crystal & symmetry & system & theory & result \\
\hline
CTe$_2$ & P4$_2$/mnm & pressurized to 0.5 GPa & r2SCAN+D3(BJ) & Voigt–Reuss–Hill shear modulus 2.79 GPa; aggregate Young's modulus Y (VRH) 7.60 GPa; elastic modulus C$_{11}$ 9.43 GPa; elastic modulus C$_{12}$ 8.54 GPa; elastic modulus C$_{13}$ 8.51 GPa \\
MnCoZn2 & I4/mmm & at 3 GPa & HISS & magnetization M 1.47 μB per atom \\